ordered NaNbSe1.5S0.5 (P3m1), neutral H at an interstitial site, 32-atom cell / r²SCAN / max. displacement of host atoms: 0.073 Å
AgGaMgPt (F-43m), (110) slab, 8.9 Å film / r²SCAN / mean density of states in a window of roughly ±0.2 eV centred on EF: 0.345 states/eV per atom